DFT results

Q: What does DFT (PBEsol) give for Hf_La (site 2 of 2) in La6P5S (C2/m, No. 12) (substitution level 1/18) (remark: doubtful)?
A: The substitution energy E_sub is 1.3 eV.

Q: What does r2SCAN meta-GGA give for La2Ru2Ir2As3P (C2, No. 5) (remark: doubtful: the cell and its end members may not have kept one structure)?
A: The excess enthalpy over a mechanical mixture of I-4m2 LaRuIrAs2 and I-4m2 LaRuIrP2 is -2.345 meV atom⁻¹.

Task: estimate the r2SCAN meta-GGA result for V_Cs^0 in Cs2Pd2CoS4 (Fmmm, No. 69) (relative to the pure elements, supercell of 36 atoms).
Answer: formation energy 2.5 eV

Task: estimate the MS-PBEl result for a (110)-oriented Hf3Si surface (I-4, No. 82) (7.6 Å thin film) (remark: doubtful: it includes the strain energy of another functional's geometry).
Answer: surface energy per unit area 2.0 J/m^2

Task: estimate the r2SCAN+D3(BJ)+SOC result for a (110)-oriented TaB2 surface (I41/amd, No. 141) (11.2 Å thin film).
Answer: density of states within about 0.2 eV of the Fermi energy 0.249 states/eV per atom

Task: estimate the r2SCAN meta-GGA result for a (010)-oriented ScInN2 surface (Pmc21, No. 26) (6.1 Å thin film).
Answer: surface energy per unit area 1.4 J/m^2

Task: estimate the HSE06 hybrid DFT result for Pb_Zr in SnZrS3 (Pnma, No. 62) (substitution level 1/8).
Answer: computed energy gap between occupied and unoccupied states 0.652 eV

Q: What does r2SCAN meta-GGA give for a (110)-oriented TiTe4 surface (P4/mcc, No. 124) (18.2 Å thin film)?
A: The surface energy per unit area is 0.1 J/m^2.

Q: What does r2SCAN+D3(BJ) give for Na2UI6 (R-3, No. 148)?
A: The net spin moment is 0.2 μB per atom.

Task: estimate the r2SCAN meta-GGA result for a (10-10)-oriented IrCo2NiGa4 surface (R-3m, No. 166) (5.9 Å thin film).
Answer: density of states within about 0.2 eV of the Fermi energy 0.443 states/eV per atom, spin polarization near the Fermi level 2.03 % and largest atomic spin magnetic moment 1.827 Bohr magnetons

Q: What does PBEsol+DMFT give for Co7Ge3 (C2/m, No. 12)?
A: The computed electronic band gap is 0.0 eV.

Task: estimate the DFT (PBEsol) result for Ti3Ru2Pt (P4/mmm, No. 123) (remark: without LO-TO splitting).
Answer: ω_max(Γ) 295 cm^-1

Q: What does rVV10 give for Te substituting for S (site 1 of 2) in 4Hb-TaS2 (P63/mmc) (1 in 24)?
A: The density of states within about 0.4 eV of the Fermi energy is 0.545 states/eV per atom.

Task: estimate the HSE06 hybrid DFT result for a (001)-oriented PtCu3Zn surface (C2/m, No. 12) (16.5 Å thin film).
Answer: density of states within about 0.2 eV of the Fermi energy 0.235 states/eV per atom

Q: What does DFT (PBEsol) give for Fe substituting for W (next to 7 Ta and 7 W) in Ta7W5 (Cmmm) (1 in 10)?
A: The density of states within about 0.4 eV of the Fermi energy is 0.754 states/eV per atom.

Q: What does HSEsol give for a two-dimensional structure of CaFAt (P4/nmm, No. 129) (3 layers thick)?
A: The computed electronic band gap is 3.8 eV.